r2SCAN+D3(BJ) run on RhNaK₂I₄Br₂ [C2/m] (remark: without LO-TO splitting) finished: top zone-centre optical mode = 244 cm-1